First-principles data

crystal & case & theory & remark & E$_f$ + E$_m$ (lowest formation energy, long-range migration barrier), q = +1 [eV] \\
\hline
interstitial hydrogen in amorphous indium tin zinc oxide (In:Sn:Zn = 1:1:1) & Δμ = 0 relative to ½H$_2$, E$_F$ = CBM, sample 4 with 150 atoms & HSE06 & a learned potential made the glass; the activation energy is too high, to judge by measurements on In-Ga-Zn oxides & -0.19 \\
H_i defect in amorphous In-Zn oxide, cation ratio In:Zn = 1:5 & Δμ = 0 relative to ½H$_2$, E$_F$ = CBM, sample 6 with 150 atoms & HISS & a learned potential made the glass; the activation energy is too high, to judge by measurements & 0.33 \\
interstitial H in amorphous In-W oxide (In:W = 5:1) & 165-atom sample no. 4, Fermi level at the conduction band minimum, against ½H2 & HSE06 & a learned potential made the glass; the activation energy is too high, to judge by measurements on In-Ga-Zn oxides & 0.34 \\
hydrogen interstitial in a-Ga$_2$O$_3$ & Δμ = 0 relative to ½H$_2$, E$_F$ = CBM, sample 4 with 180 atoms & r2SCAN & a learned potential made the glass; the activation energy is too high, to judge by measurements & 0.89 \\